formula & space group & theory & result \\
\hline
tetragonal PrCoIn5 & P4/mmm, no. 123 & r²SCAN & first-neighbor distance r(Co–In) 2.70 Å; first-neighbor distance r(Pr–In) 3.25 Å \\
rhombohedral Li4AmSb2 & R-3m, no. 166 & r²SCAN & first-neighbor distance r(Li–Sb) 2.71 Å; first-neighbor distance r(Li–Am) 3.37 Å \\